Computed values

1. Al4N3P (Pm): vdW-DF-cx calculated Eg^dir 0.564 eV